DLPNO-CCSD(T)/CBS//B3LYP-D4 plus ωB97M-V/SMD solvation predicts that the Ge-Ge bond oxidation by aqueous H2O2 in wet etching of germanium (modeled as a GeH2(GeH3)-GeH3 cluster) (concerted oxidation with 3 additional explicit waters, etchant concentration 1 mol L⁻¹) (remark: this method missed its lab check) has an activation Gibbs energy ΔG‡ with respect to separated reactants, 2 Ge–O bonds forming as Ge–Ge and O–O bonds break, 25 °C of 188.0 kJ/mol.
ωB97M-V/SMD//B3LYP-D4 predicts that the aqueous cleavage of the Sn-O bond of Sn(OH)3-OIn(OH)2(H2O) (a cluster model of an oxide of In, Ga, Zn or Sn, such as IGZO or ITO) by water (neat H₂O, hydrolytic route, 3 added explicit H₂O) (remark: this method missed its lab check; includes the metal's uptake of water; the metal may hold too few waters; forms with a further bridge, which can be much lower, were left out) has a G(TS) − ΣG(isolated reactants) for Sn–O bond cleavage at 25 °C of -52.3 kJ/mol and a ΔGPC relative to isolated reactants (T = 25 °C) of -65.1 kJ/mol.